## tetragonal intermetallic W₃RuIr₂ (P4/mmm)
vdW-DF-C09 results
density of states within about 0.2 eV of the Fermi level: 0.656 states/eV per atom

## LaNiGe3 (I4mm), (100) surface, 8.7 Å film
DFT (PBEsol) results
remark: doubtful
density of states within about 0.2 eV of the Fermi level: 0.295 states/eV per atom

## cubic PuSb (plutonium monoantimonide) (Fm3̄m), (001) face, 9.2 Å film
PBEsol+SOC results
density of states within about 0.2 eV of the Fermi level: 3.696 states/eV per atom
largest spin moment on one atom: 4.705 μB
largest orbital moment on one atom, in size: 3.033 μB

## Sr2TaO4 (I4/mmm), (100) surface, 10.0 Å film
r²SCAN+D3(BJ)-ATM results
density of states within about 0.2 eV of the Fermi level: 0.343 states/eV per atom